Computed values

second transition state in the aqueous cleavage of the W-O bond of WO2(OH)-OWO2OH (a cluster model of WO3) by two HF, 3 further explicit waters, etchant at 1 mol/L, its parts already together, a path on which the metal first binds the new group; at this point: H transfer by ωB97M-V/SMD//B3LYP-D4 => W(central)–O(leaving) Wiberg index 0.59, intrinsic atomic orbital partial charge on the central tungsten atom 2.11 e, net atomic charge of the leaving O from IAO population analysis -0.81 e